{"compound": "Al1 Pt1 Zr1", "space_group": "No. 190", "method": "HSE06", "remark": "doubtful: the average over energy may be far from the value at the Fermi level itself, and can even change the other way", "density of states within about 0.4 eV of the Fermi level [states/eV per atom]": 0.317}
{"compound": "In3Al5N7P", "space_group": "P3m1", "method": "GGA-PBEsol", "density of states within about 0.4 eV of the Fermi level [states/eV per atom]": 0.151}
{"compound": "Ga2 In5 Sb7", "space_group": "No. 22", "method": "MS1", "density of states within about 0.4 eV of the Fermi level [states/eV per atom]": 0.423}
{"compound": "Ag9ZnAl2", "space_group": "P4/mmm", "system": "Pt substituting for Ag (site 3 of 4), 1 in 18", "method": "LDA", "density of states within about 0.4 eV of the Fermi level [states/eV per atom]": 0.306}
{"compound": "O6 U1 V2", "space_group": "No. 162", "system": "neutral Kr in an interstitial position, supercell of 27 atoms", "method": "rVV10+U", "remark": "doubtful", "density of states within about 0.4 eV of the Fermi level [states/eV per atom]": 0.394, "spin polarisation near the Fermi level [%]": 84.31}
{"compound": "Ag4 Bi1 In2 Sb1", "space_group": "No. 38", "method": "rMS-RPBEl", "density of states within about 0.4 eV of the Fermi level [states/eV per atom]": 0.362}
{"compound": "As1 C2 Se1 Ti4", "space_group": "No. 187", "system": "neutral native Ti interstitial, supercell of 32 atoms", "method": "v2-sregTM", "density of states within about 0.4 eV of the Fermi level [states/eV per atom]": 0.390}
{"compound": "Al7 Ga1 La2", "space_group": "No. 115", "method": "HSE06", "density of states within about 0.4 eV of the Fermi level [states/eV per atom]": 0.386}
{"compound": "Co1 Mg2 Rh1 Sb2", "space_group": "No. 15", "system": "Ir-on-Rh substitution, 1-in-4 replacement", "method": "BEEF-vdW", "density of states within about 0.4 eV of the Fermi level [states/eV per atom]": 0.516, "spin polarisation near the Fermi level [%]": 1.52, "net spin moment of the cell [μB]": 3.833, "largest spin moment on one atom [μB]": 0.874}
{"compound": "Cd6 Fe1", "space_group": "No. 63", "method": "r²SCAN", "density of states within about 0.4 eV of the Fermi level [states/eV per atom]": 0.433, "spin polarisation near the Fermi level [%]": -40.24, "largest spin moment on one atom [μB]": 2.760}
{"compound": "Cu3SbSe4", "space_group": "I-42m", "method": "vdW-DF-cx", "density of states within about 0.4 eV of the Fermi level [states/eV per atom]": 0.385}
{"compound": "SrIn5", "space_group": "P6/mmm", "system": "neutral Sr-on-In antisite (14-fold site), 36-atom cell", "method": "r²SCAN", "remark": "doubtful", "density of states within about 0.4 eV of the Fermi level [states/eV per atom]": 0.516}